Calculated properties

r2SCAN+U gives MgNi2(PO4)2 (space group C2/c) a formation energy per atom of -2.28 eV atom⁻¹.